crystal	symmetry	case	functional	remark	result
orthorhombic MnAl2Ge(001) surface	Cmcm	15.7 Å film	DFT (PBEsol)	-	density of states within about 0.2 eV of the Fermi level 0.423 states/eV per atom; spin polarisation near the Fermi level -47.11 %; largest spin moment on one atom 0.532 μB
monoclinic Mo5Al	C2/m	-	SevenNet-0 (machine-learned potential)	-	volume 15.8 Å³/atom
tetragonal NiBi4(100) surface	P4/nbm	6.5 Å film	DFT (r2SCAN)	doubtful	surface energy 0.37 J/m2
La3Ni3Ge2	-	slab cut parallel to the (001) plane, about 8 Å thick (on the ordered crystal's own axes), with Y for the outermost La	vdW-DF2	-	work function 4.67 eV
orthorhombic YPt5Pd2	Pbam	point defect Au(Pd), 1 in 8	DFT (r2SCAN)	-	lattice constant a 5.655 Å; lattice constant b 11.51 Å; lattice constant c 4.006 Å; mean distance from the doped site to its 12 nearest neighbours 2.868 Å; change in volume per atom 0.529 %
orthorhombic MgZr3N	Cmcm	point defect Ta(Zr) (15-fold site), 1 in 18	r2SCAN+D3(BJ)-ATM	-	substitution energy 0.89 eV
orthorhombic Sc4In3AlN8	Pmm2	point defect C(N) (site 3 of 6), 1 in 16	hybrid DFT (HSE06)	doubtful: it includes the strain energy of another functional's geometry	substitution energy 4.27 eV
orthorhombic SrZrCu10	Pmmm	point defect H(i)^{×}, 24-atom cell, from the pure elements	DFT (PBEsol)	-	formation energy -0.36 eV
monoclinic La2Ag3Cu2	C2/m	point defect In(Ag) (11-fold site), 1 in 12	DFT (r2SCAN)	-	density of states within about 0.4 eV of the Fermi level 0.576 states/eV per atom
rhombohedral AlB3N4(11-20) surface	R3m	4.0 Å film	DFT (r2SCAN)	-	surface energy 1.99 J/m2
orthorhombic BeGeN2(010) surface	Pna21	5.9 Å film	vdW-DF2	-	electron affinity 3.99 eV
monoclinic YNiAu	P21/c	-	DFT (LDA)	-	density of states within about 0.4 eV of the Fermi level 0.670 states/eV per atom